First-principles data

a-InGaZnO$_4$ obtained at a quenching rate of 3 K ps⁻¹, O atom (neighbours In at 2.16 Å (which has 6 O), In at 2.18 Å (6 O), In at 2.19 Å (6 O); 3.76 Å from the defect) at an O vacancy (charge 0; the missing O was bonded to 2 Ga and 1 Zn; nearest metals Zn at 1.4 Å, Ga at 1.6 Å, Ga at 2.6 Å, Ga at 3.2 Å and Zn at 3.5 Å) by HSE06 on r2SCAN geometries (remark: such values missed their lab check; a learned potential made the glass; the sign means little, as η is near 1) → ¹⁷O quadrupole coupling constant (C_Q) 3.71 MHz, quadrupole asymmetry parameter η 0.89